Calculated properties

crystal, space group, method, volume [Å³ per atom]
Ni2MoO5, No. 2, r²SCAN+U, 11
Ba3TiN3, No. 176, DFT (r2SCAN), 24